Calculations on the recoil ejection of SiBr from the surface of initially bare Si(100), with buckled dimers (p(2×2)), then modified (added HBr: 3.4 per nm²) (kick along the outward normal to the group SiBr as a whole, which has 3 Si-Si bonds to the surface and whose Si lies 2.07 Å below the highest atom, 1.18 nm² cell at 0 K) with r2SCAN molecular dynamics (remark: not checked against measurements) yield an estimated outward kinetic energy Ek retained by SiBr after ejection by a recoil of 20.1 eV of 9.73 eV and an estimated outward kinetic energy Ek retained by SiBr after ejection by a recoil of 22.43 eV of 12.87 eV.